First-principles data

fluorine-functionalized amorphous Al₂O₃ at a coverage of 7.2 F/nm², reaction aniline → NHPh* + H* (by N-H scission), 1.11 nm² cell by optB88-vdW//r2SCAN+rVV10 (remark: r2SCAN+rVV10 missed its lab check on barriers; one patch of a glass that a learned potential made; the slab has a lower form) → transition-state energy (relative to the separated reactants) -0.26 eV
Ca/Zr co-substituted wurtzite AlN with cation-site fractions of 8.33% Ca and 8.33% Zr, (0001) film at -2% biaxial strain, one quasi-random Al40Ca4Zr4N48 cell by r2SCAN (remark: the same calculation in r2SCAN+rVV10 missed its lab check) → optical permittivity perpendicular to c 4.65, optical permittivity along c 4.88
B/Y co-substituted wurtzite AlN with cation-site fractions of 12.5% B and 12.5% Y, stress-free, one quasi-random Al36B6Y6N48 cell, single domain by PBEsol (remark: not checked against measurements) → elastic constant C11 276 GPa, elastic constant C12 126 GPa, elastic constant C13 116 GPa, elastic constant C33 220 GPa, elastic constant C44 82 GPa
pristine Au(111), surface Au atom (bonded to 9 Au; level with the surface's top heavy atom; one of 16 alike) by r2SCAN ΔSCF on r2SCAN+rVV10 geometries (remark: the real surface's full reconstruction is left out) → core-level Au 4f7/2 binding energy (from the Fermi level, calibrated to one measured line) 83.49 eV, core-level Au 4f7/2 binding-energy shift (relative to the substrate's own line) -0.45 eV, initial-state part of the Au 4f7/2 shift (relative to the substrate's own line) -0.44 eV, final-state (screening) part of the Au 4f7/2 shift (relative to the substrate's own line) -0.01 eV
amorphous gallium-zinc oxide (1:2 Ga:Zn), O atom (bonded to 4 Zn; 3.58 Å from the defect) at an O vacancy (charge 0; the missing O was bonded to 2 Ga and 1 Zn; nearest metals Ga at 1.6 Å, Ga at 1.6 Å, Zn at 2.9 Å, Zn at 3.4 Å and Zn at 3.4 Å) by r2SCAN (remark: such values missed their lab check; a learned potential made the glass; includes a lasting rearrangement of the glass) → quadrupole coupling C_Q of ¹⁷O -1.83 MHz, field-gradient asymmetry η 0.52
reaction Al(hfac)(CH3)* → Al(hfac)* + CH3* on Ru(0001), hfac: hexafluoroacetylacetonate by rev-vdW-DF2 (remark: this method puts whole depositions too far uphill) → reaction energy (each species adsorbed separately) 0.13 eV
monoclinic HfO2(010) between TiN(001) electrodes with 3.7 more O per nm², O atom (bonded to 1 Mg at 1.96 Å and 2 Hf at 1.96 to 2.06 Å; bonded to the added Mg; 4.2 Å into the monoclinic HfO2(010) from the electrode's outer plane) at Mg on Hf's site (3.2 Å into the monoclinic HfO2(010) from the electrode's outer plane) in a stack by PBEsol ΔSCF on r2SCAN geometries (remark: atoms' shifts narrowly missed their lab check; one small model of the interface) → core-level O 1s binding-energy shift (relative to the same atom without the defect) -0.45 eV, initial-state part of the O 1s shift (relative to the same atom without the defect) -0.57 eV, final-state (screening) part of the O 1s shift (relative to the same atom without the defect) 0.12 eV
the reaction CH2N* → CH2* + N* on Co(0001) by harmonic transition-state theory on r2SCAN+rVV10//rev-vdW-DF2 (remark: the same calculation in rev-vdW-DF2 missed its lab check on barriers) → log10 of the forward rate constant in s⁻¹ (200 °C) -2.5, log10 of the forward rate constant in s⁻¹ (300 °C) 0.2, log10 of the forward rate constant in s⁻¹ (400 °C) 2.1, log10 of the backward rate constant in s⁻¹ (300 °C, per site at unit coverages) 5.0
gaseous WClBr4, name: tetrabromochlorotungsten by ωB97M-V without VV10//ωB97X-D3(BJ) → dipole moment 0.70 D
CH2CCHCH adsorbed on Rh(111) by rev-vdW-DF2 (remark: this method missed its lab check) → formation energy (against CH4(g) and H2(g)) 3.36 eV
the gas-phase dissociative ionization e⁻ + Ru(cod)(CO) → Ru(cod)⁺ + CO + 2 e⁻, cod: 1,5-cyclooctadiene by B2GP-PLYP-D3(BJ)//ωB97X-D3(BJ) (remark: not checked against measurements) → thermochemical threshold energy at 0 K 8.26 eV
bare Cu(111) surface, reaction RuO4 → RuO3* + O* at a full inhibitor layer of butylphosphonic acid (bound by BuPO3H2 → PC4H10O3* + ½ H2; 5.4 per nm²), 1.48 nm² cell, gas at 10 Pa by transition-state theory on optB88-vdW//r2SCAN+rVV10 (remark: not checked against measurements; a higher saddle may lie on the way; from a constrained structure, not a true saddle; the adsorbed precursor is ionized, so this holds only at about one per cell; the inhibitors move aside, over an unknown barrier; with estimated vibrations) → log10 of the rate constant of the reaction from the adsorbed state in s⁻¹ (250 °C) -12.2
antipolar orthorhombic (Pbca) ZrO2 with Y on 6.25% of the cation sites and compensating vacancies on 1.56% of the O sites, clamped to the polar phase's (001) plane at 0% biaxial strain, in its own lowest orientation, one quasi-random Zr30Y2O63 cell by HSE06 on r2SCAN+rVV10 geometries (remark: not checked against measurements) → highest filled level relative to the polar Pca21 film's (aligned at the anions) -0.11 eV, lowest empty level relative to the polar Pca21 film's (aligned at the anions) -0.02 eV
amorphous In-Ga-Zn-O (In:Ga:Zn = 3:1:1), In atom (bonded to 6 O at 2.12 to 2.32 Å), defect-free, quenched sample 2 by HSE06 on r2SCAN geometries (remark: such values missed their lab check, which had only other elements; a learned potential made the glass) → quadrupole coupling C_Q of ¹¹⁵In -211 MHz
amorphous In-Ga-Zn-O (In:Ga:Zn = 2:1:1), O atom (bonded to 2 In and 1 Zn; to 3 In and 1 Zn without the defect; 2.78 Å from the defect) at an O vacancy holding one H (charge -1; as H on metal; the missing O was bonded to 3 In and 1 Zn; nearest metals Ga at 1.6 Å, In at 1.7 Å, In at 2.4 Å, Zn at 3.0 Å and In at 3.6 Å) by r2SCAN (remark: not checked against measurements; a learned potential made the glass; metals trap two of the electrons, and in HSE06 such forms are almost never as stable as charge +1; without the cell's charged background, about 0.2 eV higher per unit of positive charge; with the core hole its sign may differ) → initial-state O 1s binding-energy shift (relative to its element's mean in the defect-free film) -0.13 eV, initial-state O 1s binding-energy shift (relative to the same atom without the defect) -0.07 eV
the gas-phase dissociative ionization e⁻ + GaH2(OEt) → GaH(OEt) + H⁺ + 2 e⁻ by CCSD(T)//ωB97X-D3(BJ) (remark: not checked against measurements) → thermochemical threshold energy at 0 K 17.01 eV
C (Fd-3m), Al on C's site next to interstitial H, in its lowest form at each charge by HSE06 (remark: the pair may not be bound) → lowest principal value of the elastic dipole (positive if it expands the crystal) (charge -2, Fermi level at the valence band top) 30.8 eV, middle principal value of the elastic dipole (positive if it expands the crystal) (charge -2, Fermi level at the valence band top) 35.3 eV, highest principal value of the elastic dipole (positive if it expands the crystal) (charge -2, Fermi level at the valence band top) 71.5 eV
t-phase ZrO₂ (space group P42/nmc), clamped to the polar phase's (111) plane at 0% biaxial strain, in its own lowest orientation by PBEsol (remark: the same calculation in r2SCAN+rVV10 missed its lab check) → mean static permittivity (at fixed strain) 52.0, static permittivity normal to the film (at fixed strain, with its fourfold axis at about 55° to the film's normal) 53.3, lowest principal static permittivity (at fixed strain) 19.4, middle principal static permittivity (at fixed strain) 64.8, highest principal static permittivity (at fixed strain) 71.9
amorphous SiO2 with 4.1 OH per nm², C atom (in C12H34N4Zr; bonded to 3 H and C; 1.3 Å above the adsorbate-free surface's top heavy atom; one of 3 alike) of reacted Zr(NEtMe)4 (turned into C12H34N4Zr (with H2 from the slab, on O)), coverage 0.69 per nm² by PBEsol ΔSCF on r2SCAN+rVV10 geometries (remark: not checked against measurements; one small patch, and a learned potential made the glass; the surface is metastable, as it has a lower form; other products may be lower) → core-level C 1s binding-energy shift (relative to C bonded to 3 H and C in gaseous Zr(NEtMe)4) 0.46 eV
wurtzite ZnO, silicon replacing oxygen by HSE06 → distance from the Si atom to its nearest neighbour, O (charge +4) 1.65 Å, displacement of the Si atom from the lattice site (charge +4) 2.14 Å, distance from the Si atom to its nearest neighbour, O (charge +2) 1.67 Å, displacement of the Si atom from the lattice site (charge +2) 2.59 Å
amorphous In-Ga oxide (In:Ga = 1:5), O atom (bonded to 1 In and 2 Ga; 3.04 Å from the defect) at an O vacancy (charge +2; the missing O was bonded to 3 Ga; nearest metals Ga at 2.1 Å, Ga at 2.6 Å, Ga at 2.7 Å, Ga at 3.1 Å and Ga at 3.4 Å) by HSE06 on r2SCAN geometries (remark: such values missed their lab check; a learned potential made the glass; includes a lasting rearrangement of the glass) → quadrupole coupling C_Q of ¹⁷O 4.48 MHz
the gas-phase ion-pair formation e⁻ + ZnH(SiH3) → ZnH⁺ + SiH3⁻ + e⁻ by B2GP-PLYP-D3(BJ)//ωB97X-D3(BJ) (remark: not checked against measurements) → thermochemical threshold energy at 0 K 9.52 eV
cubic HfC (Fm-3m, no. 225), copper diffusing by the vacancy mechanism, on Hf's site, paired with a vacancy of Hf by r2SCAN (remark: not checked against measurements) → solute-vacancy binding energy (positive if they attract) 2.71 eV
low-density a-InGaZnO₄ model with ρ = 5.53 g·cm⁻³, O atom (bonded to 1 In, 1 Ga and 1 Zn; to 2 Ga and 3 Zn without the defect; 3.44 Å from the defect) at interstitial H (charge -1; as a hydroxyl; nearest metals Ga at 2.4 Å, Zn at 2.5 Å, Zn at 2.5 Å, Zn at 2.9 Å and Ga at 3.1 Å) by HSE06 on r2SCAN geometries (remark: such values missed their lab check; a learned potential made the glass; it may ionize in a larger cell; metals trap two of the electrons, and in HSE06 such forms are almost never as stable as charge +1; includes a lasting rearrangement of the glass) → quadrupole coupling C_Q of ¹⁷O -3.13 MHz
H/Si(100)-(2×1) (1 ML, one H per dimer atom), Ni atom (in C10H10Ni; bonded to 8 C) of reacted NiCp2 (inserted into a surface Si-Si bond), coverage 0.85 per nm² by r2SCAN on r2SCAN+rVV10 geometries (remark: other products may be lower) → Bader charge of Ni (ground state) 0.56 e, Bader charge of Ni (with the core hole, counting its charge) 0.63 e, adsorbate's gain of Bader electrons with the core hole (which overstates the charge transfer) 0.29
MoF₂* + H* → MoF* + HF* step on the (321) surface of Mo by harmonic transition-state theory on RPBE//rev-vdW-DF2 (remark: the path may rise further; only an estimate, as no saddle converged) → log10 of the forward rate constant in s⁻¹ (200 °C, per site at unit coverages) -11.6, log10 of the forward rate constant in s⁻¹ (300 °C, per site at unit coverages) -7.4, log10 of the forward rate constant in s⁻¹ (400 °C, per site at unit coverages) -4.5, log10 of the backward rate constant in s⁻¹ (300 °C, per site at unit coverages) 2.2
Hf₀.₅Zr₀.₅O₂ in the tetragonal P42/nmc phase with 6.25% germanium substitution on the cation sublattice, clamped to the polar phase's (001) plane at -1% biaxial strain, in its own lowest orientation, one quasi-random Hf15Zr15Ge2O64 cell by HSE06 on r2SCAN+rVV10 geometries (remark: not checked against measurements) → highest filled level relative to the polar Pca21 film's (aligned at the anions) -0.12 eV, lowest empty level relative to the polar Pca21 film's (aligned at the anions) 0.38 eV
one Kr atom on free-standing monolayer h-BN with a four-atom hole (one N and its three neighbours) whose 6 rim atoms are replaced by O by RPBE-D3(0) on r2SCAN+rVV10 geometries (remark: r2SCAN+rVV10 missed its lab check on the few such cases measured; partly strain, at r2SCAN+rVV10's lattice constant) → energy relative to the free gas (at the transition state for passing through) 2.30 eV, barrier to pass through the sheet from its physisorption well 2.42 eV
isolated TiO₂(100) slab of 6 cation layers cleaved from bulk anatase (I41/amd), bare by PBEsol on r2SCAN+rVV10 geometries (remark: not checked against measurements; these methods wrongly put other TiO2 phases below rutile) → energy relative to the bulk rutile (P42/mnm) phase 187.8 meV per cation, energy of the crystal that it was cut from relative to the bulk rutile (P42/mnm) phase -63.4 meV per cation
amorphous In-Ga oxide (In:Ga = 1:1), O atom (bonded to 3 In and 1 Ga; 3.34 Å from the defect) at interstitial H (charge +1; as a hydroxyl; nearest metals In at 2.7 Å, In at 2.7 Å, In at 2.9 Å, Ga at 2.9 Å and In at 3.0 Å) by LAK on r2SCAN geometries (remark: such values missed their lab check; a learned potential made the glass) → quadrupole coupling C_Q of ¹⁷O -1.77 MHz
monoclinic (P21/c) HfO2 with uncompensated vacancies on 3.12% of the O sites, stress-free, Hf32O62 cell by r2SCAN+rVV10 → effective coordination number of Hf 6.5, mean bond length of Hf 2.124 Å, effective coordination number of O 3.4, mean bond length of O 2.125 Å
A-La₂O₃, zinc interstitial defect by HSE06 (remark: a lower state may be missing; a further charge may be stable; this method missed its lab check) → highest stable charge 2 e, lowest stable charge -3 e